| crystal | symmetry | system | method | site-averaged isomer shift δIS (rel. to Ir metal) [mm/s] |
|---|---|---|---|---|
| tetragonal PuIr2Si2 | P4/nmm | Mössbauer signal from 193Ir nuclei | r2SCAN meta-GGA | 0.71 |